First-principles data

A free-standing 2D crystal of Mo2 S3 Se3 Ta1 in Cm, No. 8 (1L) was studied in r2SCAN+D3(BJ), where its energy of cleavage equals 0.5 J/m².
Within r2SCAN+rVV10, a free-standing 2D crystal of Cl7 Nb3 Te1 in P-3m1, No. 164 (2 layers thick) is found to have an energy of cleavage of 0.3 J/m².